Calculated properties

Pt2Te3S in C2/m, #12 | r2SCAN+rVV10 | resistivity × MFP, worst axis: 85.3 ×10⁻¹⁶ Ω m²
Ba2Ag4Zn3Al in P-4m2, #115 | r²SCAN | resistivity × MFP, worst axis: 27.2 ×10⁻¹⁶ Ω m²
HfVSb in I4/mmm, #139 | r²SCAN | resistivity × MFP, worst axis: 29.1 ×10⁻¹⁶ Ω m²
Pt5As2 in C2/c, #15 | r²SCAN | resistivity × MFP, worst axis: 23.7 ×10⁻¹⁶ Ω m²
SrNiZnGe2 in I-4m2, #119 | r²SCAN | resistivity × MFP, worst axis: 14.8 ×10⁻¹⁶ Ω m²
Cs2Pa2USe6 in C2/m, #12 | r2SCAN+rVV10 | resistivity × MFP, worst axis: 586 ×10⁻¹⁶ Ω m² | transport spin polarization: 100 %
NiAsTe in Pmn21, #31 | r²SCAN | resistivity × MFP, worst axis: 15.2 ×10⁻¹⁶ Ω m²
Mg5Pd6P in Cmmm, #65 | r²SCAN | resistivity × MFP, worst axis: 14.3 ×10⁻¹⁶ Ω m²
V2Ni3Pd4 in C2/m, #12 | r²SCAN | resistivity × MFP, worst axis: 23.8 ×10⁻¹⁶ Ω m²
Ti4TaFe in C2/m, #12 | r²SCAN | resistivity × MFP, worst axis: 22.0 ×10⁻¹⁶ Ω m² | transport spin polarization: 20 %
FeNi2Cu in I4/mmm, #139 | r²SCAN | resistivity × MFP, worst axis: 10.3 ×10⁻¹⁶ Ω m² | transport spin polarization: 52 %
MgAg6Ga in P4/mmm, #123 | r²SCAN | resistivity × MFP, worst axis: 11.2 ×10⁻¹⁶ Ω m²
V2Rh3Pd in Cmmm | r²SCAN | resistivity × MFP, worst axis: 13.9 ×10⁻¹⁶ Ω m² | transport spin polarization: 4 %
Y5BiSe5 in C2/m, #12 | r2SCAN+rVV10 | resistivity × MFP, worst axis: 33.5 ×10⁻¹⁶ Ω m²
YC2 in C2/m, #12 | r²SCAN | resistivity × MFP, worst axis: 89.3 ×10⁻¹⁶ Ω m²
LaNiPd in P-6m2, #187 | r²SCAN | resistivity × MFP, worst axis: 19.6 ×10⁻¹⁶ Ω m²